We ran r²SCAN+rVV10 on the reaction Ge-H* + AlMe3 → Ge-Me* + AlHMe2 (ligand's swap with surface hydrogen) on H-terminated Ge(100)-(2×1) with one H per dimer atom (1.28 nm² cell) and found that its Ge-C distance at the transition state (a bond that the reaction forms) is 2.48 Å, its Al-H distance at the transition state (a bond that the reaction forms) is 1.69 Å, its Ge-H distance at the transition state (a bond that the reaction breaks) is 1.81 Å, its Al-C distance at the transition state (a bond that the reaction breaks) is 2.09 Å and its lower bound on the transition state's imaginary frequency is 174 cm-1.